crystal; symmetry; functional; bulk modulus B [GPa]
BiO₅Re; P1̄; r²SCAN+rVV10; 35
C₂SnTa₂Zr; R3̄m; DFT-r2SCAN; 170